Calculations on ε-titanium monoxide with r2SCAN+U yield a thermal pressure at 300 K (a) of 4.5 MPa/K, a thermal pressure at 300 K (b) of 4.5 MPa/K and a thermal pressure at 300 K (c) of 5.6 MPa/K.
Calculations on alpha-cadmium diphosphide with DFT-r2SCAN yield a thermal pressure at 300 K (a) of 1.2 MPa/K, a thermal pressure at 300 K (b) of 1.3 MPa/K and a thermal pressure at 300 K (c) of 1.2 MPa/K.
With DFT-r2SCAN, we obtain for orthorhombic perovskite calcium ruthenium trioxide a thermal pressure at 300 K (a) of 3.9 MPa/K, a thermal pressure at 300 K (b) of 5.1 MPa/K and a thermal pressure at 300 K (c) of 5.3 MPa/K.
Calculations on 4H-silver (P6₃/mmc) with DFT-r2SCAN yield a thermal pressure at 300 K (a) of 6.1 MPa/K, a thermal pressure at 300 K (b) of 6.1 MPa/K and a thermal pressure at 300 K (c) of 6.1 MPa/K.
Calculations on Sr₃YRhO₆ (R-3c) with DFT-r2SCAN yield a thermal pressure at 300 K (a) of 3.9 MPa/K, a thermal pressure at 300 K (b) of 3.9 MPa/K and a thermal pressure at 300 K (c) of 3.6 MPa/K.
Calculations on 211 MAX phase Ta₂AlC with DFT-r2SCAN yield a thermal pressure at 300 K (a) of 3.7 MPa/K, a thermal pressure at 300 K (b) of 3.7 MPa/K and a thermal pressure at 300 K (c) of 3.6 MPa/K.
With r2SCAN+U, we obtain for Ga₄V₂O₉ (P-3c1) a thermal pressure at 300 K (a) of 5.3 MPa/K, a thermal pressure at 300 K (b) of 5.3 MPa/K and a thermal pressure at 300 K (c) of 3.2 MPa/K.
With DFT-r2SCAN, we obtain for FeAs2 (Pnnm) a thermal pressure at 300 K (a) of 3.9 MPa/K, a thermal pressure at 300 K (b) of 3.7 MPa/K and a thermal pressure at 300 K (c) of 2.9 MPa/K.
Calculations on BaPd (Cmcm) with DFT-r2SCAN yield a thermal pressure at 300 K (a) of 1.5 MPa/K, a thermal pressure at 300 K (b) of 1.6 MPa/K and a thermal pressure at 300 K (c) of 2.0 MPa/K.
With DFT-r2SCAN, we obtain for LaLuO3 (Pnma) a thermal pressure at 300 K (a) of 3.1 MPa/K, a thermal pressure at 300 K (b) of 3.0 MPa/K and a thermal pressure at 300 K (c) of 4.2 MPa/K.
Calculations on stannite Cu₂CdGeTe₄ with r2SCAN+rVV10 yield a thermal pressure at 300 K (a) of 1.5 MPa/K, a thermal pressure at 300 K (b) of 1.5 MPa/K and a thermal pressure at 300 K (c) of 1.4 MPa/K.
With r2SCAN+rVV10, we obtain for 2H-molybdenum diselenide a thermal pressure at 300 K (a) of 1.7 MPa/K, a thermal pressure at 300 K (b) of 1.7 MPa/K and a thermal pressure at 300 K (c) of 0.47 MPa/K.
With DFT-r2SCAN, we obtain for Hf₂ZrN₂ (R-3m) a thermal pressure at 300 K (a) of 4.0 MPa/K, a thermal pressure at 300 K (b) of 4.0 MPa/K and a thermal pressure at 300 K (c) of 4.0 MPa/K.
Calculations on orthorhombic SrCuO₂ with DFT-r2SCAN yield a thermal pressure at 300 K (a) of 2.9 MPa/K, a thermal pressure at 300 K (b) of 3.2 MPa/K and a thermal pressure at 300 K (c) of 3.5 MPa/K.
With r2SCAN+rVV10, we obtain for α-germanium telluride a thermal pressure at 300 K (a) of 2.2 MPa/K, a thermal pressure at 300 K (b) of 2.2 MPa/K and a thermal pressure at 300 K (c) of 1.0 MPa/K.
Calculations on tetragonal yttrium oxyfluoride (P4/nmm) with DFT-r2SCAN yield a thermal pressure at 300 K (a) of 5.2 MPa/K, a thermal pressure at 300 K (b) of 5.2 MPa/K and a thermal pressure at 300 K (c) of 5.0 MPa/K.
With DFT-r2SCAN, we obtain for orthorhombic magnesium silicon nitride a thermal pressure at 300 K (a) of 2.0 MPa/K, a thermal pressure at 300 K (b) of 2.7 MPa/K and a thermal pressure at 300 K (c) of 1.9 MPa/K.
Calculations on α-manganese(II,III) oxide with r2SCAN+U yield a thermal pressure at 300 K (a) of 2.5 MPa/K, a thermal pressure at 300 K (b) of 2.5 MPa/K and a thermal pressure at 300 K (c) of 3.2 MPa/K.
Calculations on barium zincate (BaZnO₂) (P3₁21) with DFT-r2SCAN yield a thermal pressure at 300 K (a) of 2.5 MPa/K, a thermal pressure at 300 K (b) of 2.5 MPa/K and a thermal pressure at 300 K (c) of 2.9 MPa/K.
With DFT-r2SCAN, we obtain for MgPd₅P (P4/mmm) a thermal pressure at 300 K (a) of 5.5 MPa/K, a thermal pressure at 300 K (b) of 5.5 MPa/K and a thermal pressure at 300 K (c) of 5.2 MPa/K.
With DFT-r2SCAN, we obtain for TaN (P-62m) a thermal pressure at 300 K (a) of 3.5 MPa/K, a thermal pressure at 300 K (b) of 3.5 MPa/K and a thermal pressure at 300 K (c) of 4.9 MPa/K.
Calculations on chalcopyrite zinc germanium arsenide with DFT-r2SCAN yield a thermal pressure at 300 K (a) of 1.5 MPa/K, a thermal pressure at 300 K (b) of 1.5 MPa/K and a thermal pressure at 300 K (c) of 1.4 MPa/K.
Calculations on CoRu₃ (P-6m2) with DFT-r2SCAN yield a thermal pressure at 300 K (a) of 7.0 MPa/K, a thermal pressure at 300 K (b) of 7.0 MPa/K and a thermal pressure at 300 K (c) of 7.8 MPa/K.
Calculations on bismuth indate (BiInO₃) (Pna2₁) with DFT-r2SCAN yield a thermal pressure at 300 K (a) of 3.0 MPa/K, a thermal pressure at 300 K (b) of 3.8 MPa/K and a thermal pressure at 300 K (c) of 2.4 MPa/K.